First-principles data

We ran r2SCAN+rVV10 on the reaction O-AlH2(NEtMe2)* + H2O → O-AlH(OH)(NEtMe2)* + H2 (co-reactant's ligand exchange; following O-H* + AlH3(NEtMe2) → O-AlH2(NEtMe2)* + H2; the grafted Al is bonded to one O of the surface) on α-cristobalite SiO$_2$(101) surface with 4.9 single silanol groups/nm² (lateral cell size 1.63 nm²) and found that its lower bound on the transition state's imaginary frequency is 395 cm-1.